When RbMgAgTe$_{2}$ (No. 119) is calculated with LC-ωPBE, the calculated smallest direct gap is 6.836 eV.
When MgCdZn$_{5}$Se$_{7}$ (No. 160) is calculated with DFT-LDA, the hole mass (harmonic mean over directions) is 0.375 m_e.